First-principles data

With r2SCAN meta-GGA, we obtain for TaNb<sub>3</sub>CN<sub>3</sub> [P4mm, No. 99] a cell length a of 3.096 Å, a lattice constant c of 9.057 Å, a density of 9.823 g cm⁻³ and an average nearest-neighbour interatomic distance of 2.195 Å. Calculations on Cs<sub>6</sub>Au<sub>4</sub>BrCl [I4/mmm, No. 139] with r2SCAN meta-GGA yield a ΔE<sub>f</sub> of -1.0 eV atom⁻¹.